formula  space group  theory  result
La5Co2Ga  I4/mcm, No. 140  r2SCAN meta-GGA  EFG V_zz (Co) 3.09 ×10²¹ V/m²; Co-site field-gradient asymmetry parameter 0.56; Co quadrupolar coupling magnitude 31.4 MHz; Co NQR frequency ν_NQR (highest line) 6.51 MHz; EFG V_zz (Ga) -1.37 ×10²¹ V/m²; Ga-site field-gradient asymmetry parameter 0.00
TlGdAgTe3  Cmcm  r2SCAN+rVV10  EFG V_zz (Tl) -3.33 ×10²¹ V/m²; Tl-site field-gradient asymmetry parameter 0.54; EFG V_zz (Ag) -3.94 ×10²¹ V/m²; Ag-site field-gradient asymmetry parameter 0.75; EFG V_zz (Gd) 5.59 ×10²¹ V/m²; Gd-site field-gradient asymmetry parameter 0.58
Na2Co(AsO4)(CO3)  P2_1/m, No. 11  r2SCAN+U  EFG V_zz (Na) 1.35 ×10²¹ V/m²; Na-site field-gradient asymmetry parameter 0.49; Na quadrupolar coupling magnitude 3.40 MHz; Na NQR frequency ν_NQR (highest line) 1.77 MHz; EFG V_zz (Co) -1.75 ×10²¹ V/m²; Co-site field-gradient asymmetry parameter 0.04
KOH  Cmc21  r2SCAN meta-GGA  EFG V_zz (K) 1.30 ×10²¹ V/m²; K-site field-gradient asymmetry parameter 0.31; K quadrupolar coupling magnitude 1.89 MHz; K NQR frequency ν_NQR (highest line) 0.959 MHz; EFG V_zz (O) 12.1 ×10²¹ V/m²; O-site field-gradient asymmetry parameter 0.05
CeRhSi3  I4mm  r2SCAN meta-GGA  EFG V_zz (Rh) -3.35 ×10²¹ V/m²; Rh-site field-gradient asymmetry parameter 0.03
Zr3NbRu2  P4/mmm, No. 123  r2SCAN meta-GGA  EFG V_zz (Nb) 4.70 ×10²¹ V/m²; Nb-site field-gradient asymmetry parameter 0.00; Nb quadrupolar coupling magnitude 36.3 MHz; Nb NQR frequency ν_NQR (highest line) 6.06 MHz; EFG V_zz (Ru) -1.40 ×10²¹ V/m²; Ru-site field-gradient asymmetry parameter 0.00
LaPtSb  P3m1, No. 156  r2SCAN+rVV10  EFG V_zz (La) -2.33 ×10²¹ V/m²; La-site field-gradient asymmetry parameter 0.00; La quadrupolar coupling magnitude 11.6 MHz; La NQR frequency ν_NQR (highest line) 2.49 MHz; EFG V_zz (Sb) -13.8 ×10²¹ V/m²; Sb-site field-gradient asymmetry parameter 0.00
C34H28O2  P-1, No. 2  r2SCAN+rVV10  EFG V_zz (O) -17.7 ×10²¹ V/m²; O-site field-gradient asymmetry parameter 0.28; O quadrupolar coupling magnitude 11.0 MHz; O NQR frequency ν_NQR (highest line) 3.24 MHz
YAg5Zn7  Imm2, No. 44  r2SCAN meta-GGA  EFG V_zz (Y) -2.09 ×10²¹ V/m²; Y-site field-gradient asymmetry parameter 0.15
RbGaBP2O8(OH)  P2_1/c, No. 14  r2SCAN meta-GGA  EFG V_zz (B) -0.23 ×10²¹ V/m²; B-site field-gradient asymmetry parameter 0.34; B quadrupolar coupling magnitude 0.229 MHz; B NQR frequency ν_NQR (highest line) 0.117 MHz
Pd5Si  C2/m  r2SCAN meta-GGA  EFG V_zz (Si) 1.74 ×10²¹ V/m²; Si-site field-gradient asymmetry parameter 0.66
LaCuO2  P6_3/mmc, No. 194  r2SCAN meta-GGA  EFG V_zz (La) 24.4 ×10²¹ V/m²; La-site field-gradient asymmetry parameter 0.00; La quadrupolar coupling magnitude 121 MHz; La NQR frequency ν_NQR (highest line) 26.0 MHz; EFG V_zz (Cu) -9.58 ×10²¹ V/m²; Cu-site field-gradient asymmetry parameter 0.00
Fr2AgF4  Cmce, No. 64  r2SCAN meta-GGA  EFG V_zz (Fr) -1.43 ×10²¹ V/m²; Fr-site field-gradient asymmetry parameter 0.01; EFG V_zz (Ag) -10.5 ×10²¹ V/m²; Ag-site field-gradient asymmetry parameter 0.06
Ba5Sb2  C2/c, No. 15  r2SCAN+rVV10  EFG V_zz (Sb) 6.34 ×10²¹ V/m²; Sb-site field-gradient asymmetry parameter 0.81; Sb quadrupolar coupling magnitude 83.3 MHz; Sb NQR frequency ν_NQR (highest line) 22.7 MHz
C10H20Cl3NbO2  P-1  r2SCAN+rVV10  EFG V_zz (Nb) 14.3 ×10²¹ V/m²; Nb-site field-gradient asymmetry parameter 0.81; Nb quadrupolar coupling magnitude 111 MHz; Nb NQR frequency ν_NQR (highest line) 17.4 MHz
Ba3Zn2Bi2Sb2  C2/m, No. 12  r2SCAN+rVV10  EFG V_zz (Zn) -0.89 ×10²¹ V/m²; Zn-site field-gradient asymmetry parameter 0.85; Zn quadrupolar coupling magnitude 2.61 MHz; Zn NQR frequency ν_NQR (highest line) 0.708 MHz; EFG V_zz (Bi) 18.2 ×10²¹ V/m²; Bi-site field-gradient asymmetry parameter 0.80
CsZn2AsH2  Cmcm, No. 63  r2SCAN meta-GGA  EFG V_zz (H) -0.48 ×10²¹ V/m²; H-site field-gradient asymmetry parameter 0.31; H quadrupolar coupling magnitude 0.033 MHz; H NQR frequency ν_NQR (highest line) 0.027 MHz
SrNiSn3  I4mm  r2SCAN meta-GGA  EFG V_zz (Sr) 1.13 ×10²¹ V/m²; Sr-site field-gradient asymmetry parameter 0.00; Sr quadrupolar coupling magnitude 8.34 MHz; Sr NQR frequency ν_NQR (highest line) 1.39 MHz; EFG V_zz (Ni) -2.00 ×10²¹ V/m²; Ni-site field-gradient asymmetry parameter 0.00
PbFCl-type PbIF  -  r2SCAN+rVV10  EFG V_zz (Pb) 10.5 ×10²¹ V/m²; Pb-site field-gradient asymmetry parameter 0.00; EFG V_zz (I) -8.99 ×10²¹ V/m²; I-site field-gradient asymmetry parameter 0.00; I quadrupolar coupling magnitude 150 MHz; I NQR frequency ν_NQR (highest line) 44.9 MHz
AgNiTe4  P2/m, No. 10  r2SCAN+rVV10  EFG V_zz (Ag) 6.95 ×10²¹ V/m²; Ag-site field-gradient asymmetry parameter 0.02; EFG V_zz (Ni) -1.22 ×10²¹ V/m²; Ni-site field-gradient asymmetry parameter 0.08; Ni quadrupolar coupling magnitude 4.79 MHz; Ni NQR frequency ν_NQR (highest line) 2.40 MHz
AuRu(SO4)2  P-1  r2SCAN meta-GGA  EFG V_zz (Ru) -16.1 ×10²¹ V/m²; Ru-site field-gradient asymmetry parameter 0.58; Ru quadrupolar coupling magnitude 179 MHz; Ru NQR frequency ν_NQR (highest line) 50.7 MHz; EFG V_zz (S) -0.98 ×10²¹ V/m²; S-site field-gradient asymmetry parameter 0.47
Pd4Ag3Bi2  P-3m1, No. 164  r2SCAN meta-GGA  EFG V_zz (Bi) 11.3 ×10²¹ V/m²; Bi-site field-gradient asymmetry parameter 0.00; Bi quadrupolar coupling magnitude 116 MHz; Bi NQR frequency ν_NQR (highest line) 19.3 MHz
CuNb4S8  P6_3/mmc, No. 194  r2SCAN meta-GGA  EFG V_zz (Cu) 1.33 ×10²¹ V/m²; Cu-site field-gradient asymmetry parameter 0.00; Cu quadrupolar coupling magnitude 7.08 MHz; Cu NQR frequency ν_NQR (highest line) 3.54 MHz
Co2NiPd6  C2/m, No. 12  r2SCAN meta-GGA  EFG V_zz (Co) 3.60 ×10²¹ V/m²; Co-site field-gradient asymmetry parameter 0.24; Co quadrupolar coupling magnitude 36.6 MHz; Co NQR frequency ν_NQR (highest line) 7.79 MHz; EFG V_zz (Ni) 2.90 ×10²¹ V/m²; Ni-site field-gradient asymmetry parameter 0.87